First-principles data

We ran HISS on Au<sub>2</sub>InSn<sub>7</sub> (P1) and found that its theoretical band gap is 0.00 eV.